Computed values

the reaction cyclo[C(CHCH)CCHCHCHCH]* + O* → cyclo[C(CHCH)CCCHCHCH]* + OH* on Mo(321); harmonic transition-state theory on optB88-vdW//rev-vdW-DF2 (remark: the same calculation in rev-vdW-DF2 missed its lab check on barriers); common logarithm of the rate constant of the forward reaction in s⁻¹ per site, at 200 °C and unit coverages 2.5; common logarithm of the rate constant of the forward reaction in s⁻¹ per site, at 300 °C and unit coverages 4.4; common logarithm of the rate constant of the forward reaction in s⁻¹ per site, at 400 °C and unit coverages 5.7; lg(k_rev/s⁻¹) at 300 °C, site-normalised, unit coverages 2.4
PO* → O* + P* on Ru(101̄5); harmonic transition-state theory on r2SCAN+rVV10//rev-vdW-DF2 (remark: the same calculation in rev-vdW-DF2 missed its lab check on barriers); decadic logarithm of the forward rate coefficient in s⁻¹ at 200 °C 6.3; decadic logarithm of the forward rate coefficient in s⁻¹ at 300 °C 7.4; decadic logarithm of the forward rate coefficient in s⁻¹ at 400 °C 8.2; lg(k_rev/s⁻¹) at 300 °C, site-normalised, unit coverages -1.3